First-principles data

According to DFT (r2SCAN), the (1 0 0) face of orthorhombic BaVO3Cl (space group Pnma, #62) (terminated by Ba over O) has a tensile surface stress averaged over directions of -0.3 N/m.

According to hybrid DFT (HSE06), vacancy-mediated S diffusion on the Si sublattice in cubic Si (space group Fd-3m, #227) (diamond-cubic, q=+1, unpaired electrons: 1) (remark: The lowest form's or the saddle's largest moves, in the smaller cell and then in HSE06, add up to over 0.8 Å, so HSE06's value is less sure) has a migration barrier (in all three dimensions) of 2.16 eV and a top of the highest hop in which the guest moves of 2.02 eV.